FeMnNi$_9$Pt (space group Amm2, No. 38) was studied in DFT (LDA), where its density of states N(E) averaged over approximately E$_F$ ± 0.4 eV equals 1.277 states/eV per atom, its spin polarization near E$_F$ equals -21.03 % and its largest atomic spin magnetic moment equals 2.843 Bohr magnetons.
HfMn$_2$ (space group P6$_3$/mmc, No. 194) (biaxial ε$_∥$ = +1%, (11$\bar{2}$0) plane) was studied in DFT (LDA), where its density of states N(E) averaged over approximately E$_F$ ± 0.4 eV equals 1.279 states/eV per atom, its strain energy equals 1.947 meV/atom and its mean in-plane stress (negative in compression) equals 2.346 GPa.
CrN$_4$NbW$_2$ (space group P3m1, No. 156) was studied in DFT-r2SCAN, where its density of states N(E) averaged over approximately E$_F$ ± 0.4 eV equals 0.467 states/eV per atom.
C$_2$ScTa (space group P4/mmm, No. 123) was studied in DFT-PBEsol, where its density of states N(E) averaged over approximately E$_F$ ± 0.4 eV equals 0.186 states/eV per atom and its ΔE relative to the R$\bar{3}$m configuration equals 44.11 meV/atom.
Within DFT-PBEsol, YGdCuO4 (space group Cmcm) is found to have a density of states N(E) averaged over approximately E$_F$ ± 0.4 eV of 0.126 states/eV per atom, a spin polarization near E$_F$ of 12.27 % and a largest atomic spin magnetic moment of 6.767 Bohr magnetons.
ordered Ni$_2$Ge$_{0.5}$Si$_{0.5}$ (space group Pmmn, No. 59) (uniaxially strained by -0.8% along [010]) was studied in DFT-PBE, where its density of states N(E) averaged over approximately E$_F$ ± 0.4 eV equals 0.544 states/eV per atom, its strain energy equals 0.571 meV/atom and its σ (uniaxial, tension positive) equals -2.142 GPa.
Within DFT-PBEsol, NbZr3O8 (space group P-4m2) (at 3 GPa) (remark: doubtful) is found to have a density of states N(E) averaged over approximately E$_F$ ± 0.4 eV of 0.254 states/eV per atom.
Within DFT-r2SCAN, CoPt4Al7 (space group P2/m) (at 4 GPa) is found to have a density of states N(E) averaged over approximately E$_F$ ± 0.4 eV of 0.365 states/eV per atom.
Al$_4$RhRu$_3$ (space group P4/mmm, No. 123) (ordering with P4/mmm symmetry, 33% of pairs unlike) was studied in vdW-DF-cx (remark: doubtful), where its density of states N(E) averaged over approximately E$_F$ ± 0.4 eV equals 0.603 states/eV per atom.
C$_3$Ge$_4$Si$_5$ (space group P3m1, No. 156) (external pressure of 4 GPa) was studied in r²SCAN+D3(BJ) (remark: doubtful), where its density of states N(E) averaged over approximately E$_F$ ± 0.4 eV equals 0.126 states/eV per atom.
CN$_2$Nb$_3$ (space group C2/m, No. 12) was studied in rSCAN, where its density of states N(E) averaged over approximately E$_F$ ± 0.4 eV equals 0.443 states/eV per atom.
Pt2Ge (space group Pnma) was studied in DFT-PBEsol, where its density of states N(E) averaged over approximately E$_F$ ± 0.4 eV equals 0.243 states/eV per atom.
Within SCAN, PbSi2 (space group P3m1) is found to have a density of states N(E) averaged over approximately E$_F$ ± 0.4 eV of 0.226 states/eV per atom.
Within PBE+D3(BJ), TaWSe4 (space group P-3m1) (+1.6% uniaxial strain along [1-100], other dimensions held) is found to have a density of states N(E) averaged over approximately E$_F$ ± 0.4 eV of 0.351 states/eV per atom, a strain energy of 2.743 meV/atom and a σ (uniaxial, tension positive) of 2.716 GPa.
Os$_2$RbS$_6$ (space group Fd$\bar{3}$m, No. 227) was studied in DFT-PBEsol, where its density of states N(E) averaged over approximately E$_F$ ± 0.4 eV equals 0.953 states/eV per atom.
Ba$_2$MnO$_6$Sc$_2$ (space group I4/mmm, No. 139) was studied in rSCAN (remark: doubtful), where its density of states N(E) averaged over approximately E$_F$ ± 0.4 eV equals 0.192 states/eV per atom and its spin polarization near E$_F$ equals -27.89 %.